Simulation summary

formula	space group	case	method	integrated spin density summed over all Mg sites [electrons]	integrated spin density summed over all O sites [electrons]	integrated spin density summed over all Ti sites [electrons]
magnesium monoxide	Fm-3m	titanium replacing magnesium, charge +1, spin 1/2, about D4h symmetry	r2SCAN on HSE06 geometries	0.01	0.11	0.88